DFT results

When the reaction BCl3(g) + H* → BCl2* + HCl(g) (exchange with a surface group; the two bonds swap partners) at a surface Si atom at a step's edge on hydrogen-covered silicon (001)-2×1 surface containing nonrebonded SB steps (4.73 nm² surface cell) is calculated with RPBE//r2SCAN+rVV10 (remark: not checked against measurements), the reactant adsorption energy (negative if bound) is 0.21 eV, the reaction energy from separated reactants to separated products is 1.06 eV, the reaction energy to the adsorbed product state, referenced to the separated reactants, before desorption is 1.15 eV and the desorption energy of the gaseous product is -0.09 eV. When the reaction O-SiMe3* + AlMe3 → O-AlMe2* + SiMe4 (inhibitor's displacement; following O-H* + SiMe3(NMe2) → O-SiMe3* + HNMe2; the grafted Si is bonded to one O of the surface) on α-cristobalite SiO2(101) with 4.9 Q3 silanols (single Si-OH) per nm² (1.63 nm² surface cell) is calculated with RPBE//r2SCAN+rVV10 (remark: not checked against measurements), the reactant adsorption energy (negative if bound) is -0.10 eV, the reaction energy from separated reactants to separated products is -0.78 eV, the reaction energy for the lowest-energy site found, between separated reactants and separated products is -0.89 eV, the reaction energy to the adsorbed product state, referenced to the separated reactants, before desorption is -0.46 eV and the desorption energy of the gaseous product is -0.32 eV.